Simulation summary

At the HSE06 level, Mo1 Nb2 Ru9 (P-3m1) shows a min. optical phonon freq. at Γ (imag. as negative) of 102.3 cm-1. At the PET-OMat-S (machine-learned potential) level, Cl6 Ge1 Sb1 Tl1 (P312) shows a min. optical phonon freq. at Γ (imag. as negative) of -86.71 cm-1. According to PBEsol, Cd2 Se3 Zn1 (P3m1) (uniaxially strained by -1% along [0001]) has an atomic volume of 26 Å³/atom. According to M06-SX, Cd5MgS4Te2 (P3m1) has a calculated direct band gap of 0.804 eV. At the r2SCAN level, O4 Ti1 Zr1 (Pc) shows an atomic volume of 11 Å³/atom. According to PBEsol, Al2 Ca3 Ga1 O14 Si2 Ta1 (C2) has a transverse acoustic velocity vT in polycrystalline form of 3.158 km s⁻¹ and a Debye temperature from elastic constants of 461.0 K. At the PBEsol+SOC level, EuOH (R-3m) (-4.5% biaxial strain in the (0001) plane, other dimensions held) shows a maximum spin magnetic moment on a single atom of 5.995 Bohr magnetons and a largest single-atom μ_orb (magnitude) of 0.807 Bohr magnetons. According to TM, Al1 H1 S1 (P-6m2) has a density of states within about 0.2 eV of the Fermi energy of 0.145 states/eV per atom. At the PBEsol level, B1 In2 N1 P2 (Cm) shows a bulk modulus K of 105 GPa. According to LDA, Hg1 Pb2 S1 Te2 (Imm2) has a ΔHf of -0.3 eV/atom. According to optPBE-vdW, Au1 Ba4 Zn1 (P4/mmm) has an atomic volume of 42 Å³/atom. At the optB88-vdW level, Ba4 Ge1 Pb2 Si1 Zn4 (Imm2) shows a density of states within about 0.4 eV of the Fermi energy of 0.404 states/eV per atom. According to optB88-vdW, Hf1 N2 Ti1 Zr2 (Amm2) has a density of states within about 0.4 eV of the Fermi energy of 0.541 states/eV per atom. According to rev-vdW-DF2, Ni1 Sc1 Sn1 (F-43m) has a C44 of 33.82 GPa, a Poisson's ratio (Voigt–Reuss–Hill average) of 0.315, a vL (polycrystal) of 4.934 km s⁻¹, a transverse acoustic velocity vT in polycrystalline form of 2.563 km s⁻¹ and a Debye temperature from elastic constants of 318.7 K. At the PBEsol level, Hf1 Pd2 Pt1 (I4/mmm) shows a calculated VBM–CBM gap of 0.0 eV. At the HSE06 level, As3 P1 Sc4 (Cmmm) (uniaxially strained by -3% along [010]) shows an atomic volume of 20 Å³/atom.